| Formula | System | Functional | Remark | Result |
|---|---|---|---|---|
| gas-phase reaction SeMe(SiH3) → SeMe + SiH3 | - | ωB97M-V//PBE0-D3(BJ) | - | reaction enthalpy for bond cleavage at 298 K 304.4 kJ/mol; ΔG (298 K, 1 bar) 261 kJ/mol; ΔG (500 K, 1 bar) 231 kJ/mol; ΔG (700 K, 1 bar) 201 kJ/mol |
| antimony- and nitrogen-doped TiO2 of the α-PbO2 type (1 Sb in place of titanium and 1 N in place of oxygen in 8 formula units) | lowest arrangement found, stress-free | HSE06 on r²SCAN+rVV10 geometries | the same calculation in r2SCAN+rVV10 missed its lab check; these methods wrongly put other TiO2 phases below rutile; the α-PbO2-type cell's phonons weren't tested | total energy with respect to the rutile phase 4.4 meV per formula unit |
| 4H-SiC | C interstitial, net spin 2 μB at charge 0 and 1 μB at charge -1, in a metastable form at charge -1 | r2SCAN | the spin is unsure; this method missed its lab check | (-1/0) acceptor level above the valence band 2.42 eV; (-1/0) acceptor level below the conduction band 0.19 eV |
| H in place of one Ni atom 0.2 Å below the Al/Ni-terminated NiAl(110) surface | H sits at the side of the vacancy, whose formation is included | r²SCAN+rVV10 on rescaled rev-vdW-DF2 geometries | the same calculation in rev-vdW-DF2 missed its lab check on pure metals | substitution energy (H taken from gaseous ½ H2, Ni returned to ferromagnetic solid Ni) 0.59 eV; E_seg (vs. equivalent site 4.2 Å deep, negative when this site is preferred) -0.85 eV |